DFT results

Mg2SrBa3Te2O12 in R3m by DFT-r2SCAN → largest longitudinal e 0.19 C/m², largest longitudinal d 0.9 pC/N, largest shear d 1.6 pC/N, size of hydrostatic d 0.2 pC/N, largest longitudinal g 6.4 mV m/N, largest thickness coupling k2 0.1 %
ScInTe3 in Cmc21 by r2SCAN + SOC (remark: The undoped crystal's own electrons and holes change the coefficient by 10 μV/K or more up to 10¹⁸ per cm³ at 600 K and up to 10¹⁹ at 900 K, and the second set's often at heavier doping and lower temperature too. Those values hang on the gap, and on giving electrons and holes the same relaxation time. r2SCAN usually makes a gap too narrow. HSE06 gives these bands a gap of 0.86 eV) → undoped Seebeck coefficient (c, 300 K) -586 μV/K, undoped Seebeck coefficient (c, 600 K) -323 μV/K, undoped Seebeck coefficient (c, 900 K) -205 μV/K